Calculated properties

crystal, space group, theory, result
Cu5Pd6Hf, Cmmm, r²SCAN, average QTAIM atomic volume of Hf 11.9 Å3; average QTAIM atomic volume of Pd 16.3 Å3; average QTAIM atomic volume of Cu 11.5 Å3
Zn6Au6Sr, Immm, r²SCAN, average QTAIM atomic volume of Sr 16.4 Å3; average QTAIM atomic volume of Au 21.8 Å3; average QTAIM atomic volume of Zn 12.6 Å3
V2BaF7, P2_1/c, r2SCAN+U, average QTAIM atomic volume of Ba 23.6 Å3; average QTAIM atomic volume of V 8.9 Å3; average QTAIM atomic volume of F 13.6 Å3
MnAsO2, P-1, r2SCAN+U, average QTAIM atomic volume of Mn 8.1 Å3; average QTAIM atomic volume of As 18.1 Å3; average QTAIM atomic volume of O 11.9 Å3